first transition state in the aqueous cleavage of the Ge-Ge bond of Ge(GeH3)(OH)2-GeH3 (a cluster model of germanium) by HF, 6 further explicit waters, etchant at 1 mol/L, associative path; at this point: Ge-F forms by ωB97M-V/SMD//B3LYP-D4 => Ge–Ge(leaving group) Wiberg bond index 0.94, IAO partial charge of the central Ge 0.91 e, leaving Ge atom charge (IAO) 0.28 e, Ge-F Wiberg bond order (forming bond) 0.12